Relaxed structures from a DFT study of a Si vacancy near the interface of SiO2 on relaxed Si0.25Ge0.75(001)

They can include metastable forms and reference structures, such as a clean host or a free molecule. Learned potentials proposed many of the starting structures, and made any amorphous part.

A periodic cell (Ge70H4O72Si65, charge -3, net moment 1 μB), relaxed in r2SCAN:
211
Lattice="11.2212 0 0 0 11.2212 0 0.0683 0.5976 30.4881" pbc="T T T"
O 10.7 5.459 0.093
O 11.189 0.361 0.293
O 3.6 11.131 0.404
Ge 6.706 1.17 0.508
Ge 1.739 7.426 0.52
O 5.398 9.3 0.457
Si 4.887 4.85 0.743
Si 6.729 6.401 0.686
Si 1.011 1.51 0.844
Si 10.137 10.413 0.793
Si 9.697 4.466 0.905
Si 5.928 8.358 1.706
Si 2.808 0.384 1.803
Ge 5.724 2.959 1.912
Ge 2.983 5.805 1.857
Ge 0.131 8.683 1.921
Ge 8.398 0.193 2.005
Ge 11.084 3.027 2.156
Ge 8.363 5.775 2.281
Ge 4.221 1.627 3.304
Ge 1.506 4.43 3.327
Ge 4.346 7.275 3.271
Ge 7.09 9.83 3.298
Ge 1.613 10.048 3.301
Ge 9.903 7.302 3.392
Ge 9.733 1.593 3.54
Ge 7.066 4.225 3.566
Ge 0.075 0.148 4.736
Ge 5.633 0.114 4.664
Si 2.874 3.026 4.739
Si 2.945 8.654 4.72
Ge 0.078 5.82 4.755
Ge 5.616 5.77 4.757
Si 8.52 8.633 4.805
Si 8.476 2.97 4.976
Ge 1.481 1.616 6.119
Si 4.224 4.391 6.144
Ge 7.107 7.189 6.129
Ge 1.514 7.259 6.111
Si 4.269 10.003 6.133
Ge 7.034 1.522 6.178
Si 9.909 4.409 6.183
Si 9.897 9.997 6.157
Ge 2.899 0.185 7.535
Ge 5.629 2.999 7.54
Ge 2.871 5.801 7.539
Ge 5.676 8.626 7.517
Ge 8.508 0.156 7.562
Ge 0.079 3.018 7.553
Ge 8.511 5.792 7.564
Ge 0.07 8.624 7.554
Ge 4.251 1.619 9.003
Ge 9.88 1.616 8.976
Ge 1.492 4.395 8.992
Ge 7.085 4.379 8.977
Ge 4.266 7.228 8.958
Ge 9.881 7.223 9.001
Ge 1.497 10.007 8.992
Ge 7.093 9.99 8.983
Ge 0.072 0.205 10.4
Si 2.903 3.044 10.395
Si 8.506 3.013 10.367
Ge 0.057 5.78 10.403
Ge 5.649 5.803 10.381
Si 2.902 8.615 10.381
Si 8.471 8.619 10.376
Ge 5.682 11.414 10.398
Si 4.279 9.991 11.745
Si 9.852 9.994 11.711
Ge 1.521 1.655 11.787
Ge 7.113 1.658 11.786
Si 4.26 4.418 11.786
Si 9.861 4.376 11.754
Ge 1.523 7.186 11.781
Ge 7.061 7.247 11.782
Ge 8.444 5.751 13.118
Ge 11.232 8.592 13.076
Ge 2.981 11.438 13.139
Ge 8.525 11.401 13.141
Ge 0.104 3.096 13.184
Ge 5.699 3.108 13.19
Ge 5.6 8.622 13.227
Ge 2.915 5.78 13.268
Ge 1.461 9.996 14.409
Ge 9.943 1.615 14.532
Ge 9.843 7.151 14.515
Ge 4.316 1.704 14.613
Ge 7.109 10.02 14.586
Ge 7.001 4.582 14.707
Ge 1.558 4.343 14.766
Ge 4.283 7.182 14.774
Si 8.515 3.051 15.795
Si 2.708 8.628 15.946
Si 8.523 8.601 15.904
Ge 0.167 11.416 15.923
Ge 5.77 11.484 16.018
Ge 0.068 5.887 16.068
Si 3.049 3.023 16.181
Ge 5.512 5.785 16.406
Si 2.116 1.012 17.033
Si 10.295 9.632 17.019
Ge 3.782 10.459 17.019
Si 7.229 1.783 17.25
Si 0.787 7.923 17.247
Ge 9.937 4.21 17.313
Si 7.105 7.429 17.4
O 6.259 2.932 17.936
H 10.969 3.203 17.854
O 8.267 1.168 18.397
O 8.041 6.539 18.427
O 6.49 8.567 18.488
H 3.988 10.146 18.504
O 9.778 10.138 18.521
O 1.925 0.895 18.724
O 0.837 7.753 18.921
O 3.988 4.374 19.022
Si 5.2 3.244 19.115
Si 8.914 5.375 19.105
O 4.39 1.848 19.331
Si 8.916 11.229 19.325
O 1.444 5.306 19.352
Si 2.869 1.569 19.828
Si 2.645 4.424 19.937
O 10.162 6.072 19.907
Si 0.494 6.51 19.891
Si 6.647 9.216 19.949
O 7.64 10.49 20.013
O 2.111 2.942 20.227
O 7.988 4.624 20.24
O 9.928 0.659 20.456
O 5.186 9.686 20.544
Si 6.516 4.194 20.792
O 7.22 8.141 21.051
O 3.134 0.771 21.195
O 5.644 5.513 21.21
O 3.921 7.489 21.246
O 3.053 5.011 21.392
O 0.851 6.84 21.441
Si 4.239 6.006 21.804
Si 4.387 8.954 21.751
Si 10.503 11.426 21.903
O 6.713 3.295 22.145
O 9.989 9.906 22.075
O 0.88 11.365 22.225
O 3.077 9.714 22.314
Si 2.485 11.227 22.429
Si 6.962 8.08 22.645
O 5.495 8.732 22.946
O 9.856 1.175 23.021
Si 0.456 6.674 22.987
O 7.069 6.554 23.141
O 10.998 5.253 23.38
O 4.237 6.022 23.42
O 10.504 7.704 23.359
Si 9.67 9.059 23.398
O 8.074 8.883 23.491
Si 6.478 2.989 23.71
O 3.006 0.591 23.856
O 5.118 2.154 23.949
O 1.778 6.916 23.901
O 7.65 2.01 24.222
Si 9.241 1.843 24.348
O 6.461 4.391 24.542
O 9.896 3.279 24.573
Si 7.149 5.864 24.596
Si 3.132 6.33 24.561
Si 10.13 4.855 24.692
O 10.131 9.814 24.715
Si 4.057 1.331 24.85
O 8.728 5.646 24.889
O 2.827 4.958 25.344
O 6.428 6.89 25.645
O 3.798 7.402 25.571
O 9.536 0.942 25.655
O 3.241 2.409 25.727
O 4.788 11.541 25.904
O 11.019 5.156 26
Si 10.284 10.773 25.967
O 0.653 10.991 26.162
Si 3.292 3.859 26.423
Si 5.157 7.557 26.449
O 5.256 9.133 26.841
O 4.739 4.201 27.05
Si 4.544 10.562 27.197
O 9.66 10.079 27.286
O 2.934 10.422 27.345
Si 10.807 5.087 27.596
Si 1.481 11.073 27.551
O 2.294 3.857 27.667
O 5.047 6.704 27.816
O 9.301 5.569 27.94
O 1.486 1.395 27.975
O 11.037 3.558 28.136
Si 5.302 5.152 28.239
O 6.872 4.764 28.312
O 0.66 6.113 28.253
Si 1.276 2.91 28.465
O 0.681 10.199 28.648
O 5.076 11.147 28.626
Si 10.353 9.692 28.702
O 10.395 8.111 28.958
Si 8.141 5.431 29.061
Si 0.28 7.049 29.539
H 7.447 2.308 29.736
O 4.593 4.936 29.668
O 7.628 6.846 29.694
O 9.547 10.434 29.879
O 1.608 2.961 30.03
O 8.73 4.466 30.24
Si 5.138 11.339 30.278
H 2.792 9.03 30.408

A periodic cell (Ge70H4O72Si65, charge +2), relaxed in HSE06:
211
Lattice="11.2212 0 0 0 11.2212 0 0.0683 0.5976 30.4881" pbc="T T T"
O 10.611 5.544 0.174
O 11.149 0.32 0.365
Ge 6.687 1.181 0.494
Ge 1.695 7.42 0.495
O 5.385 9.306 0.462
O 3.597 11.125 0.454
Si 4.805 4.825 0.724
Si 6.687 6.38 0.738
Si 0.975 1.489 0.819
Si 10.089 10.371 0.788
Si 9.637 4.486 0.92
Si 5.888 8.374 1.708
Si 2.771 0.379 1.812
Ge 5.679 2.935 1.923
Ge 2.917 5.812 1.881
Ge 0.105 8.646 1.94
Ge 8.352 0.182 2.01
Ge 11.052 3.025 2.132
Ge 8.311 5.755 2.341
Ge 4.178 1.61 3.322
Ge 1.466 4.404 3.331
Ge 4.304 7.265 3.283
Ge 7.058 9.821 3.31
Ge 1.583 10.026 3.3
Ge 9.87 7.283 3.409
Ge 9.705 1.58 3.517
Ge 7.014 4.184 3.587
Ge 0.04 0.127 4.732
Si 2.917 8.625 4.73
Ge 5.588 11.302 4.666
Si 2.833 3.004 4.752
Ge 5.574 5.745 4.781
Ge 0.031 5.785 4.759
Si 8.484 8.616 4.814
Si 8.438 2.933 4.984
Ge 1.435 1.592 6.116
Ge 1.471 7.226 6.102
Ge 7.066 7.169 6.125
Si 4.231 9.974 6.138
Ge 6.989 1.48 6.171
Si 4.181 4.359 6.165
Si 9.861 4.381 6.182
Si 9.859 9.981 6.158
Ge 2.844 0.155 7.522
Ge 0.025 2.981 7.545
Ge 5.593 2.95 7.54
Ge 2.816 5.772 7.533
Ge 0.027 8.593 7.538
Ge 5.635 8.595 7.515
Ge 8.463 5.765 7.554
Ge 8.461 11.343 7.557
Ge 4.216 7.198 8.939
Ge 4.195 1.571 8.994
Ge 9.829 1.58 8.964
Ge 7.056 4.335 8.957
Ge 1.437 4.359 8.972
Ge 9.829 7.198 8.983
Ge 1.45 9.974 8.974
Ge 7.052 9.952 8.975
Ge 5.6 5.752 10.333
Si 2.834 2.996 10.372
Si 8.471 2.974 10.36
Ge 11.224 5.746 10.368
Si 2.847 8.576 10.355
Si 8.432 8.589 10.368
Ge 5.638 11.369 10.382
Ge 11.226 11.369 10.376
Si 9.834 4.339 11.739
Si 4.206 4.37 11.726
Ge 1.45 7.159 11.737
Ge 7.009 7.178 11.729
Si 4.227 9.939 11.717
Si 9.801 9.957 11.715
Ge 1.443 1.609 11.757
Ge 7.074 1.609 11.757
Ge 5.63 3.064 13.118
Ge 8.44 5.754 13.077
Ge 11.176 8.541 13.065
Ge 2.861 11.346 13.076
Ge 8.471 11.368 13.132
Ge 11.236 2.998 13.191
Ge 2.845 5.719 13.176
Ge 5.594 8.569 13.172
Ge 1.395 9.935 14.406
Ge 4.32 1.57 14.509
Ge 9.817 7.102 14.527
Ge 7.051 9.96 14.542
Ge 9.805 1.607 14.587
Ge 7.021 4.452 14.623
Ge 1.418 4.434 14.732
Ge 4.084 7.199 14.686
Si 2.629 2.627 15.79
Si 8.501 8.594 15.847
Ge 0.08 11.372 15.859
Si 8.403 3.006 15.953
Ge 5.843 6.158 15.984
Si 2.594 8.596 15.995
Ge 5.705 11.361 15.984
Ge 11.17 5.852 16.161
Si 2.025 0.79 17.142
Si 10.228 9.635 17.078
Ge 3.77 10.348 17.066
Si 7.019 1.684 17.305
Si 0.689 7.9 17.308
Ge 9.889 4.148 17.427
Si 7.212 7.502 17.512
O 5.737 2.602 17.802
H 10.939 3.116 17.867
O 8.05 6.481 18.418
O 8.053 1.153 18.466
O 6.527 8.599 18.5
O 9.671 10.226 18.495
H 3.999 10.078 18.552
O 1.845 0.873 18.767
O 3.794 4.242 18.785
Si 4.715 2.874 19.039
O 0.737 7.785 18.952
Si 8.898 5.348 19.212
O 1.353 5.357 19.284
Si 8.832 11.275 19.404
Si 2.837 1.669 19.793
Si 2.538 4.438 19.848
O 10.114 6.096 19.972
Si 0.45 6.537 19.952
Si 6.623 9.201 20.021
O 7.628 10.454 20.097
O 1.945 2.978 20.173
O 7.921 4.579 20.236
O 5.71 3.069 20.287
O 9.878 0.731 20.451
O 5.144 9.674 20.5
O 7.143 8.06 21.046
O 3.24 0.87 21.114
Si 6.572 4.2 21.055
O 3.072 5.032 21.228
O 5.625 5.502 21.163
O 3.914 7.504 21.27
O 0.873 6.862 21.457
Si 4.222 6.002 21.779
Si 4.357 8.982 21.758
Si 10.53 11.537 21.909
O 10.059 10.007 22.074
O 0.932 11.539 22.11
O 3.059 9.806 22.231
Si 2.531 11.344 22.364
O 6.956 3.539 22.454
Si 6.924 8.067 22.664
O 5.483 8.792 22.927
O 9.87 1.259 23.028
Si 0.507 6.774 23.032
O 6.961 6.563 23.218
O 11.063 5.362 23.428
O 4.181 5.921 23.38
O 10.585 7.835 23.357
O 8.095 8.882 23.374
Si 9.677 9.138 23.372
O 3.087 0.693 23.768
O 1.847 7.029 23.894
O 5.201 2.247 24.045
Si 6.582 3.071 23.957
Si 9.318 1.916 24.399
O 7.713 2.025 24.415
O 9.903 3.388 24.513
Si 3.16 6.364 24.563
Si 10.16 4.945 24.705
Si 7.193 5.943 24.702
O 9.979 9.914 24.712
O 6.542 4.456 24.813
Si 4.075 1.406 24.852
O 8.79 5.789 24.863
O 2.783 5.051 25.398
O 3.911 7.437 25.5
O 9.758 1.067 25.695
O 3.196 2.476 25.67
O 6.529 7.005 25.74
O 4.724 11.59 25.93
Si 10.309 10.804 25.973
O 10.999 5.181 26.053
O 0.694 10.818 26.15
Si 3.224 3.894 26.422
Si 5.197 7.619 26.471
O 5.258 9.187 26.883
O 4.662 4.209 27.081
Si 4.532 10.605 27.22
O 9.638 10.147 27.292
O 2.94 10.426 27.442
O 2.207 3.835 27.646
Si 10.75 5.074 27.632
Si 1.462 11.026 27.557
O 5.019 6.731 27.813
O 1.372 1.368 27.901
O 9.249 5.581 27.984
O 10.958 3.544 28.163
Si 5.246 5.178 28.225
O 0.602 6.073 28.332
Si 1.197 2.871 28.422
O 6.807 4.771 28.354
O 5.079 11.201 28.649
Si 10.319 9.708 28.686
O 0.651 10.195 28.686
O 10.35 8.126 28.947
Si 8.079 5.435 29.081
Si 0.196 7.055 29.55
H 7.447 2.341 29.747
O 4.529 4.98 29.663
O 7.545 6.833 29.757
O 9.504 10.412 29.888
O 1.563 2.884 29.989
O 8.671 4.483 30.274
Si 5.116 11.348 30.282
H 2.772 9.036 30.457

A periodic cell (Ge70H4O72Si65, charge +1, net moment 1 μB), relaxed in HSE06:
211
Lattice="11.2212 0 0 0 11.2212 0 0.0683 0.5976 30.4881" pbc="T T T"
O 10.644 5.544 0.109
O 11.201 0.328 0.38
Ge 6.706 1.151 0.47
Ge 1.712 7.426 0.487
O 5.412 9.287 0.461
O 3.619 11.112 0.461
Si 4.843 4.826 0.725
Si 1.024 1.511 0.814
Si 6.728 6.38 0.759
Si 10.148 10.386 0.848
Si 9.698 4.504 0.918
Si 5.928 8.38 1.726
Si 2.814 0.395 1.824
Ge 5.727 2.93 1.92
Ge 2.957 5.829 1.885
Ge 8.387 0.202 2.03
Ge 0.162 8.657 1.981
Ge 11.113 3.048 2.142
Ge 8.376 5.769 2.349
Ge 4.231 1.621 3.343
Ge 4.347 7.281 3.301
Ge 7.103 9.835 3.336
Ge 1.64 10.048 3.334
Ge 1.52 4.424 3.361
Ge 9.922 7.296 3.449
Ge 9.754 1.608 3.534
Ge 7.07 4.195 3.592
Ge 5.647 0.106 4.707
Ge 0.092 0.155 4.764
Si 2.899 3.029 4.784
Ge 0.093 5.807 4.805
Ge 5.632 5.761 4.797
Si 2.978 8.65 4.769
Si 8.537 8.639 4.849
Si 8.496 2.962 5.012
Ge 7.056 1.512 6.218
Ge 1.497 1.618 6.154
Si 4.249 4.388 6.204
Si 9.922 4.404 6.228
Ge 7.123 7.188 6.16
Ge 1.536 7.251 6.153
Si 4.294 9.998 6.184
Si 9.918 10.005 6.201
Ge 2.912 0.188 7.574
Ge 8.531 0.155 7.612
Ge 0.098 3.012 7.596
Ge 5.666 2.994 7.595
Ge 2.893 5.804 7.592
Ge 8.525 5.796 7.604
Ge 0.095 8.627 7.596
Ge 5.702 8.618 7.565
Ge 4.266 1.614 9.048
Ge 9.914 1.607 9.029
Ge 1.512 4.388 9.036
Ge 7.137 4.373 9.037
Ge 4.292 7.23 9.012
Ge 9.896 7.226 9.04
Ge 1.525 10.006 9.042
Ge 7.12 9.982 9.029
Si 2.915 3.034 10.449
Si 8.574 3.014 10.437
Ge 0.072 5.776 10.434
Ge 5.679 5.792 10.422
Si 2.934 8.623 10.437
Si 8.505 8.627 10.432
Ge 5.706 11.411 10.434
Ge 0.099 11.417 10.461
Ge 7.15 1.649 11.805
Si 4.283 4.408 11.818
Si 9.945 4.362 11.848
Ge 1.524 7.189 11.796
Ge 7.098 7.233 11.819
Si 4.304 10.011 11.805
Si 9.882 9.995 11.781
Ge 1.54 1.646 11.864
Ge 0.043 8.582 13.13
Ge 5.73 3.085 13.199
Ge 8.512 5.766 13.159
Ge 2.977 11.42 13.224
Ge 8.554 11.43 13.197
Ge 0.181 3.082 13.341
Ge 2.905 5.765 13.257
Ge 5.65 8.631 13.253
Ge 1.461 9.982 14.494
Ge 4.423 1.651 14.646
Ge 9.92 7.115 14.578
Ge 7.185 9.996 14.622
Ge 9.928 1.624 14.664
Ge 7.048 4.528 14.693
Ge 4.183 7.245 14.707
Ge 1.661 4.4 14.909
Si 8.606 8.586 15.926
Si 8.544 3.157 15.989
Si 2.698 8.622 16.035
Ge 0.153 11.387 16.005
Ge 5.677 6.011 16.148
Ge 5.748 11.379 16.089
Ge 0.101 5.858 16.183
Si 3.144 2.889 16.268
Si 7.493 1.46 17.141
Si 10.364 9.559 17.149
Si 2.069 0.929 17.209
Ge 3.766 10.416 17.168
Si 7.126 7.491 17.392
Si 0.834 7.856 17.355
Ge 9.997 4.259 17.545
H 10.966 3.167 18.017
O 8.473 0.969 18.32
O 7.859 6.402 18.322
Si 4.31 3.466 18.373
O 6.495 8.627 18.405
H 4.016 10.12 18.639
O 9.847 9.954 18.668
O 1.714 0.855 18.84
O 3.239 4.568 18.935
O 5.799 3.748 19.046
O 0.894 7.666 19
O 3.991 2.04 19.108
Si 8.818 5.486 19.221
Si 8.995 11.085 19.428
O 0.803 5.184 19.756
Si 2.664 1.598 19.922
Si 6.615 9.199 19.919
O 9.846 6.497 19.967
O 7.624 10.461 20.006
Si 2.156 4.428 20.14
Si 0.229 6.662 20.081
O 7.887 4.683 20.282
O 1.827 2.886 20.421
O 9.938 0.588 20.525
Si 6.346 4.238 20.535
O 5.15 9.646 20.465
O 7.171 8.054 20.921
O 5.358 5.433 20.968
O 3.214 0.809 21.194
O 3.812 7.483 21.169
O 2.783 5.07 21.467
O 0.606 7.128 21.564
Si 4.068 5.997 21.743
Si 4.356 8.912 21.688
O 6.344 3.188 21.78
Si 10.572 11.396 21.976
O 0.958 11.332 22.116
O 10.022 9.905 22.211
O 3.101 9.719 22.266
Si 2.54 11.226 22.417
Si 6.926 7.967 22.524
O 5.485 8.657 22.834
O 6.978 6.43 22.96
O 10.061 1.196 23.091
Si 0.38 6.814 23.13
O 4.202 6.023 23.348
Si 6.403 2.918 23.398
O 10.862 5.399 23.367
O 8.044 8.72 23.363
Si 9.585 9.096 23.53
O 5.146 2.011 23.828
O 7.705 2.042 23.757
O 10.595 7.887 23.755
O 3 0.552 23.861
O 1.784 6.895 23.898
Si 9.224 1.915 24.261
O 6.407 4.296 24.267
Si 7.034 5.787 24.445
O 9.835 3.359 24.501
Si 3.126 6.291 24.535
Si 10.02 4.926 24.671
Si 4.098 1.286 24.814
O 8.589 5.652 24.847
O 9.636 9.968 24.839
O 2.847 4.907 25.29
O 6.306 6.811 25.489
O 3.746 7.359 25.565
O 9.377 1.123 25.668
O 3.328 2.396 25.683
O 4.812 11.51 25.885
O 10.9 5.225 25.985
Si 10.06 10.923 26.023
O 0.46 10.992 26.103
Si 3.314 3.832 26.388
Si 5.128 7.528 26.388
O 5.195 9.102 26.797
O 4.742 4.205 27.045
Si 4.478 10.527 27.148
O 2.852 10.446 27.207
O 9.513 10.277 27.399
Si 1.388 11.076 27.435
O 2.292 3.829 27.614
Si 10.754 5.111 27.58
O 5.109 6.703 27.778
O 1.404 1.399 27.856
O 9.264 5.591 27.995
O 11.019 3.586 28.095
Si 5.303 5.157 28.22
O 0.615 6.122 28.252
Si 1.244 2.899 28.387
O 6.853 4.73 28.381
O 0.637 10.229 28.594
O 4.967 11.079 28.62
Si 10.307 9.75 28.702
O 10.365 8.158 28.904
Si 8.113 5.422 29.105
Si 0.217 7.083 29.5
H 7.478 2.316 29.729
O 4.566 4.99 29.652
O 7.571 6.82 29.768
O 1.58 2.897 29.961
O 9.553 10.399 29.967
Si 5.108 11.303 30.249
O 8.718 4.476 30.294
H 2.785 9.044 30.442

A periodic cell (Ge70H4O72Si65, charge +1, net moment 1 μB), relaxed in HSE06:
211
Lattice="11.2212 0 0 0 11.2212 0 0.0683 0.5976 30.4881" pbc="T T T"
O 10.579 5.572 0.121
O 11.155 0.291 0.386
Ge 6.683 1.145 0.486
Ge 1.679 7.412 0.491
O 5.396 9.273 0.456
O 3.595 11.089 0.472
Si 4.814 4.808 0.725
Si 0.99 1.466 0.804
Si 6.701 6.359 0.753
Si 10.102 10.35 0.848
Si 9.664 4.492 0.916
Si 5.903 8.359 1.72
Si 2.779 0.366 1.83
Ge 5.693 2.914 1.925
Ge 2.925 5.809 1.879
Ge 8.355 0.179 2.034
Ge 0.124 8.629 1.984
Ge 11.091 3.029 2.115
Ge 8.336 5.741 2.352
Ge 4.196 1.596 3.338
Ge 1.491 4.397 3.349
Ge 4.319 7.259 3.292
Ge 7.07 9.81 3.333
Ge 1.604 10.019 3.332
Ge 9.887 7.265 3.445
Ge 9.732 1.591 3.518
Ge 7.033 4.17 3.596
Ge 5.612 11.299 4.698
Ge 0.06 0.133 4.754
Si 2.864 3.001 4.773
Ge 5.597 5.739 4.792
Ge 0.06 5.776 4.793
Si 2.945 8.62 4.761
Si 8.504 8.61 4.841
Si 8.468 2.933 5.002
Ge 1.465 1.591 6.144
Ge 1.504 7.218 6.139
Ge 7.024 1.482 6.202
Si 4.214 4.358 6.187
Si 9.89 4.375 6.219
Ge 7.09 7.161 6.152
Si 4.26 9.97 6.175
Si 9.885 9.978 6.184
Ge 2.877 0.159 7.562
Ge 0.065 2.981 7.584
Ge 5.633 2.966 7.575
Ge 2.857 5.765 7.572
Ge 8.492 5.768 7.592
Ge 0.06 8.595 7.576
Ge 5.669 8.59 7.553
Ge 8.495 11.343 7.593
Ge 4.235 1.588 9.027
Ge 9.876 1.573 9.006
Ge 7.101 4.341 9.018
Ge 1.477 4.357 9.022
Ge 4.26 7.186 8.983
Ge 9.863 7.198 9.026
Ge 1.488 9.972 9.02
Ge 7.089 9.95 9.015
Si 2.881 3.002 10.431
Si 8.539 2.981 10.411
Ge 0.039 5.745 10.418
Ge 5.646 5.76 10.404
Si 2.897 8.572 10.395
Si 8.471 8.595 10.421
Ge 0.054 11.378 10.435
Ge 5.675 11.386 10.41
Si 4.275 9.953 11.742
Ge 1.492 1.607 11.827
Ge 7.123 1.619 11.787
Si 9.904 4.329 11.821
Si 4.25 4.377 11.799
Ge 1.493 7.157 11.776
Ge 7.069 7.194 11.805
Si 9.846 9.962 11.772
Ge 8.475 5.72 13.148
Ge 11.229 8.543 13.115
Ge 2.923 11.335 13.134
Ge 5.699 3.053 13.177
Ge 2.871 5.733 13.24
Ge 5.614 8.604 13.22
Ge 8.518 11.401 13.189
Ge 0.134 3.045 13.308
Ge 4.361 1.548 14.516
Ge 1.428 9.945 14.475
Ge 9.889 7.074 14.561
Ge 7.146 9.963 14.606
Ge 9.888 1.602 14.661
Ge 7.013 4.496 14.688
Ge 4.155 7.229 14.675
Ge 1.605 4.359 14.867
Si 8.588 8.56 15.902
Si 8.51 3.133 16.002
Si 2.666 8.588 16.017
Ge 0.115 11.349 15.989
Si 3.032 2.722 16.105
Ge 5.664 6.028 16.113
Ge 5.692 11.359 16.051
Ge 0.067 5.819 16.175
Si 7.443 1.425 17.128
Si 10.339 9.525 17.128
Si 2.023 0.875 17.199
O 4.229 3.23 17.174
Ge 3.731 10.374 17.16
Si 0.803 7.822 17.342
Si 7.12 7.474 17.365
Ge 9.964 4.24 17.565
H 10.936 3.154 18.047
O 8.412 0.916 18.312
O 7.822 6.369 18.304
O 6.52 8.628 18.377
H 4 10.079 18.63
O 9.859 9.948 18.652
O 1.801 0.994 18.84
Si 4.184 3.298 18.803
O 0.848 7.661 18.99
O 3.243 4.602 19.141
Si 8.781 5.485 19.233
O 5.692 3.417 19.423
Si 9.002 11.069 19.424
Si 2.741 1.802 19.895
O 0.761 5.226 19.871
Si 6.641 9.159 19.902
O 9.794 6.516 19.98
O 7.673 10.398 20.046
Si 0.175 6.712 20.117
Si 2.103 4.486 20.305
O 7.839 4.682 20.283
O 5.179 9.632 20.428
O 9.951 0.611 20.491
O 1.77 2.934 20.569
Si 6.364 4.174 20.722
O 7.14 7.975 20.892
O 3.359 0.927 21.101
O 5.333 5.353 21.095
O 3.861 7.487 21.245
O 2.725 5.147 21.627
O 0.549 7.257 21.578
Si 4.403 8.944 21.686
Si 4.073 6.005 21.849
Si 10.651 11.485 21.933
O 6.527 3.207 21.997
O 1.047 11.475 22.001
O 3.157 9.815 22.187
O 10.156 9.984 22.228
Si 2.631 11.341 22.313
Si 6.957 7.965 22.507
O 5.547 8.721 22.829
O 6.972 6.449 23.023
O 10.119 1.278 23.052
Si 0.423 6.948 23.161
O 8.146 8.713 23.237
O 10.906 5.536 23.4
O 4.249 6.042 23.448
Si 9.638 9.187 23.521
Si 6.515 2.932 23.601
O 3.061 0.638 23.779
O 1.852 7.003 23.884
O 10.696 8.039 23.854
O 7.767 1.996 23.978
O 5.213 2.071 23.954
Si 9.344 1.965 24.289
O 9.853 3.463 24.408
O 6.52 4.328 24.438
Si 7.087 5.849 24.524
Si 3.136 6.348 24.592
Si 10.064 5.012 24.679
Si 4.091 1.331 24.832
O 9.511 10.101 24.807
O 8.657 5.776 24.885
O 2.779 4.976 25.338
O 6.35 6.875 25.554
O 3.768 7.4 25.629
O 9.652 1.23 25.701
O 3.277 2.441 25.657
O 4.748 11.531 25.915
O 10.935 5.217 26.012
Si 10.115 10.935 26.013
O 0.514 10.818 26.082
Si 3.265 3.864 26.394
Si 5.154 7.563 26.446
O 5.234 9.136 26.846
O 4.698 4.238 27.037
Si 4.479 10.543 27.185
O 2.862 10.399 27.281
O 9.526 10.31 27.384
Si 1.39 11.018 27.439
O 2.258 3.806 27.628
Si 10.744 5.083 27.601
O 1.351 1.367 27.765
O 5.116 6.719 27.823
O 9.247 5.566 27.989
O 10.987 3.552 28.104
Si 5.282 5.158 28.227
O 0.599 6.083 28.294
Si 1.21 2.847 28.364
O 6.83 4.712 28.373
O 0.621 10.231 28.627
O 4.975 11.119 28.64
Si 10.29 9.748 28.694
O 10.353 8.15 28.86
Si 8.092 5.4 29.099
Si 0.182 7.079 29.505
H 7.448 2.301 29.738
O 4.543 4.967 29.653
O 7.551 6.796 29.766
O 1.563 2.801 29.931
O 9.514 10.364 29.962
O 8.698 4.453 30.286
Si 5.095 11.303 30.272
H 2.751 9.033 30.45
